First-principles data

Compound, Space group, Theory, Result
Rb4LiPa3Te8, R-3m, r2SCAN+rVV10, per-atom electron population of the occupied Rb(4p) states 6.0; centroid of the occupied Rb 4p PDOS (EF = 0) -12.35 eV; per-atom electron population of the occupied Pa(6d) states 2.4; per-atom electron population of the occupied Pa(5f) states 1.9; centroid of the occupied Pa 5f PDOS (EF = 0) -0.80 eV; per-atom electron population of the occupied Te(5s) states 1.7
Fr₈I₃Br₄, #12, r2SCAN+rVV10, average QTAIM atomic volume of Fr 51.9 Å³; average QTAIM atomic volume of I 62.0 Å³; average QTAIM atomic volume of Br 51.5 Å³
Ba2Rh2Si, C2/c, DFT-r2SCAN, 450 nm reflectance 50 %; 550 nm reflectance 48 %; 633 nm reflectance 47 %; 650 nm reflectance 48 %
BaAuSn intermetallic, #44, DFT-r2SCAN, Vzz(Sn) 11.6 ×10²¹ V/m²; Sn quadrupolar asymmetry parameter ηQ 0.07
barium ruthenium oxide Ba₂RuO₅, #107, DFT-r2SCAN, in-plane (ab) hole effective mass 3.8 m_0; hole eff. mass (c direction) 3.0 m_0
thallium lanthanum tin bromide TlLaSnBr₆, #163, r2SCAN shifted to the HSE06 gap with spin–orbit coupling, direct absorption onset at α = 1 μm⁻¹ 3.85 eV; direct absorption onset at α = 10 μm⁻¹ 4.14 eV; direct absorption coefficient at 589 nm 0.00 per μm
Ag₂Ga₁₀Sn intermetallic, #69, DFT-r2SCAN, 450 nm reflectance 86 %; 550 nm reflectance 87 %; 633 nm reflectance 86 %; 650 nm reflectance 86 %
K2AgSbS4, Pnn2, r2SCAN+rVV10 shifted to the HSE06 gap, theoretical offset of the absorption onset above the band gap 0.28 eV; direct absorption onset at α = 10 μm⁻¹ 2.72 eV; direct absorption coefficient at 589 nm 0.00 per μm; ideal solar cell efficiency for a 0.5 μm thick absorber with direct absorption only 13.9 %
Li3CeY2S6, C2/m, DFT-r2SCAN, E_hull 17 meV per atom; energy of cohesion 4.98 eV per atom; density ρ 3.47 g/cm^3
strontium cadmium zinc fluoride SrCd₂ZnF₈, #2, DFT-r2SCAN, average electron effective mass 0.49 m_0
SrAlGeF, #129, DFT-HSE06, theoretical band gap Eg 0.00 eV
K2Np3TiO12, R-3m, DFT-r2SCAN, conduction-band density-of-states effective mass 4.6 m_0; effective density of states in the conduction band at 300 K 2.5e+20 per cm³; energy offset of the next same-spin conduction band 0.00 eV; density of states effective mass of holes 23 m_0; hole effective density of states (Nv) at 300 K 2.7e+21 per cm³; VB1–VB2 splitting in the spin channel of the VBM 0.00 eV